DFT results

HSE06 + Boltzmann transport with a constant mean free path predicts that hexagonal dinickel silicide (relaxed using the r2SCAN functional) (remark: the same calculation in r2SCAN missed its lab check; the lattice has imaginary phonons at 295 K in one or more functionals) has an apparent carrier density from the size of the mean Hall coefficient at 295 K of 7.19 ×10²² cm⁻³ and a Hall mobility at 295 K per nm of mean free path of 1.07 cm²/(V s).
PBEsol + Boltzmann transport with a constant mean free path predicts that LaPt2B2C in I4/mmm (r2SCAN structure) (remark: the same calculation in r2SCAN missed its lab check) has an apparent carrier density from the size of the mean Hall coefficient at 295 K of 2.38 ×10²² cm⁻³ and a Hall mobility at 295 K per nm of mean free path of 2.07 cm²/(V s).
PBEsol + Boltzmann transport with a constant mean free path predicts that YNiIn in No. 189 (relaxed using the r2SCAN functional) (remark: the same calculation in r2SCAN missed its lab check; so anisotropic that a polycrystal's value can lie far from the mean) has an apparent carrier density from the size of the mean Hall coefficient at 295 K of 2.20 ×10²² cm⁻³ and a Hall mobility at 295 K per nm of mean free path of 2.02 cm²/(V s).
r2SCAN + Boltzmann transport with a constant mean free path predicts that MnP-type PdSi in Pnma (r2SCAN structure, axes b < a < c) (remark: this method missed its lab check; the bands' parts of the mean Hall coefficient nearly cancel, so unequal scattering could change even its sign) has an apparent carrier density from the size of the mean Hall coefficient at 295 K of 6.43 ×10²² cm⁻³ and a Hall mobility at 295 K per nm of mean free path of 0.705 cm²/(V s).
LAK + Boltzmann transport with a constant mean free path gives ZrCo3B2 in P6/mmm (r2SCAN structure) (remark: the same calculation in r2SCAN missed its lab check; the lattice has imaginary phonons at 295 K in one or more functionals; the mean Hall coefficient's sign depends on the scattering that is assumed; so anisotropic that a polycrystal's value can lie far from the mean) an apparent carrier density from the size of the mean Hall coefficient at 295 K of 14.3 ×10²² cm⁻³ and a Hall mobility at 295 K per nm of mean free path of 0.386 cm²/(V s).
HSE06 + Boltzmann transport with a constant mean free path predicts that HfCuSi2 in P4/nmm (r2SCAN structure) (remark: the same calculation in r2SCAN missed its lab check) has an apparent carrier density from the size of the mean Hall coefficient at 295 K of 1.23 ×10²² cm⁻³ and a Hall mobility at 295 K per nm of mean free path of 3.47 cm²/(V s).
LAK + Boltzmann transport with a constant mean free path gives Pd₃TlH in No. 221 (relaxed using the r2SCAN functional) (remark: the same calculation in r2SCAN missed its lab check; the mean Hall coefficient's sign depends on the scattering that is assumed) an apparent carrier density from the size of the mean Hall coefficient at 295 K of 5.21 ×10²² cm⁻³ and a Hall mobility at 295 K per nm of mean free path of 0.240 cm²/(V s).
HSE06 + Boltzmann transport with a constant mean free path gives W₂NiP₃ in No. 12 (structure optimized with r2SCAN, axes chosen so that a > c > b) (remark: the same calculation in r2SCAN missed its lab check) an apparent carrier density from the size of the mean Hall coefficient at 295 K of 1.46 ×10²² cm⁻³ and a Hall mobility at 295 K per nm of mean free path of 1.77 cm²/(V s).
r2SCAN + Boltzmann transport with a constant mean free path predicts that TiGeSb in No. 129 (relaxed using the r2SCAN functional) (remark: this method missed its lab check; so anisotropic that a polycrystal's value can lie far from the mean) has an apparent carrier density from the size of the mean Hall coefficient at 295 K of 1.94 ×10²² cm⁻³ and a Hall mobility at 295 K per nm of mean free path of 1.91 cm²/(V s).
LAK + Boltzmann transport with a constant mean free path gives dibarium nitride (Ba₂N) in No. 166 (relaxed using the r2SCAN functional) (remark: the same calculation in r2SCAN missed its lab check; without dispersion, so weakly bound layers or chains may lie too far apart; so anisotropic that a polycrystal's value can lie far from the mean) an apparent carrier density from the size of the mean Hall coefficient at 295 K of 0.675 ×10²² cm⁻³ and a Hall mobility at 295 K per nm of mean free path of 2.18 cm²/(V s).
LAK + Boltzmann transport with a constant mean free path gives Cu2TiAl in Fm-3m (r2SCAN structure) (remark: the same calculation in r2SCAN missed its lab check) an apparent carrier density from the size of the mean Hall coefficient at 295 K of 3.24 ×10²² cm⁻³ and a Hall mobility at 295 K per nm of mean free path of 1.67 cm²/(V s).
PBEsol + Boltzmann transport with a constant mean free path predicts that barium monogermanide (BaGe) in No. 63 (DFT-r2SCAN optimised structure, c_0 < a_0 < b_0) (remark: the same calculation in r2SCAN missed its lab check; the mean Hall coefficient's sign depends on the scattering that is assumed; so anisotropic that a polycrystal's value can lie far from the mean) has an apparent carrier density from the size of the mean Hall coefficient at 295 K of 0.348 ×10²² cm⁻³ and a Hall mobility at 295 K per nm of mean free path of 3.37 cm²/(V s).
HSE06 + Boltzmann transport with a constant mean free path gives cubic Laves phase LaPt₂ (relaxed using the r2SCAN functional) (remark: the same calculation in r2SCAN missed its lab check) an apparent carrier density from the size of the mean Hall coefficient at 295 K of 0.302 ×10²² cm⁻³ and a Hall mobility at 295 K per nm of mean free path of 7.57 cm²/(V s).
r2SCAN + Boltzmann transport with a constant mean free path gives Lu₂Ni₁₂P₇ in No. 174 (relaxed using the r2SCAN functional) (remark: this method missed its lab check; the bands' parts of the mean Hall coefficient nearly cancel, so unequal scattering could change even its sign; so anisotropic that a polycrystal's value can lie far from the mean) an apparent carrier density from the size of the mean Hall coefficient at 295 K of 2.05 ×10²² cm⁻³ and a Hall mobility at 295 K per nm of mean free path of 1.08 cm²/(V s).
PBEsol + Boltzmann transport with a constant mean free path gives La3GaBr3 in Pm-3m (r2SCAN structure) (remark: the same calculation in r2SCAN missed its lab check; without dispersion, so weakly bound layers or chains may lie too far apart) an apparent carrier density from the size of the mean Hall coefficient at 295 K of 0.897 ×10²² cm⁻³ and a Hall mobility at 295 K per nm of mean free path of 1.45 cm²/(V s).
LAK + Boltzmann transport with a constant mean free path gives CaPd2Si2 in I4/mmm (r2SCAN structure) (remark: the same calculation in r2SCAN missed its lab check) an apparent carrier density from the size of the mean Hall coefficient at 295 K of 12.5 ×10²² cm⁻³ and a Hall mobility at 295 K per nm of mean free path of 0.447 cm²/(V s).
r2SCAN + Boltzmann transport with a constant mean free path gives TlCu₂S₂ in No. 139 (relaxed using the r2SCAN functional) (remark: this method missed its lab check; so anisotropic that a polycrystal's value can lie far from the mean) an apparent carrier density from the size of the mean Hall coefficient at 295 K of 1.59 ×10²² cm⁻³ and a Hall mobility at 295 K per nm of mean free path of 1.85 cm²/(V s).
PBEsol + Boltzmann transport with a constant mean free path predicts that TaNiB₂ in No. 62 (r²SCAN meta-GGA geometry, axes labelled c, a, b from longest to shortest) (remark: the same calculation in r2SCAN missed its lab check; so anisotropic that a polycrystal's value can lie far from the mean) has an apparent carrier density from the size of the mean Hall coefficient at 295 K of 3.43 ×10²² cm⁻³ and a Hall mobility at 295 K per nm of mean free path of 0.808 cm²/(V s).
r2SCAN + Boltzmann transport with a constant mean free path predicts that C49 zirconium disilicide (DFT-r2SCAN optimised structure, c_0 < a_0 < b_0) (remark: this method missed its lab check; so anisotropic that a polycrystal's value can lie far from the mean) has an apparent carrier density from the size of the mean Hall coefficient at 295 K of 0.428 ×10²² cm⁻³ and a Hall mobility at 295 K per nm of mean free path of 6.03 cm²/(V s).
r2SCAN + Boltzmann transport with a constant mean free path predicts that La4MgIr in F-43m (r2SCAN structure) (remark: this method missed its lab check; the bands' parts of the mean Hall coefficient nearly cancel, so unequal scattering could change even its sign) has an apparent carrier density from the size of the mean Hall coefficient at 295 K of 1.10 ×10²² cm⁻³ and a Hall mobility at 295 K per nm of mean free path of 1.27 cm²/(V s).
r2SCAN + Boltzmann transport with a constant mean free path predicts that MnP-type molybdenum monoarsenide (r²SCAN meta-GGA geometry, axes labelled c, a, b from longest to shortest) (remark: this method missed its lab check) has an apparent carrier density from the size of the mean Hall coefficient at 295 K of 2.07 ×10²² cm⁻³ and a Hall mobility at 295 K per nm of mean free path of 1.59 cm²/(V s).
LAK + Boltzmann transport with a constant mean free path gives lutetium dodecaboride (LuB₁₂) in No. 225 (relaxed using the r2SCAN functional) (remark: the same calculation in r2SCAN missed its lab check) an apparent carrier density from the size of the mean Hall coefficient at 295 K of 1.34 ×10²² cm⁻³ and a Hall mobility at 295 K per nm of mean free path of 2.53 cm²/(V s).
r2SCAN with spin–orbit coupling + Boltzmann transport with a constant mean free path predicts that BaNiO3-type barium titanium selenide (relaxed using the r2SCAN functional) (remark: the same calculation in r2SCAN missed its lab check; without dispersion, so weakly bound layers or chains may lie too far apart; so anisotropic that a polycrystal's value can lie far from the mean) has an apparent carrier density from the size of the mean Hall coefficient at 295 K of 0.251 ×10²² cm⁻³ and a Hall mobility at 295 K per nm of mean free path of 2.30 cm²/(V s).
LAK + Boltzmann transport with a constant mean free path predicts that Nb₂CAs MAX phase in No. 194 (relaxed using the r2SCAN functional) (remark: the same calculation in r2SCAN missed its lab check) has an apparent carrier density from the size of the mean Hall coefficient at 295 K of 7.14 ×10²² cm⁻³ and a Hall mobility at 295 K per nm of mean free path of 0.685 cm²/(V s).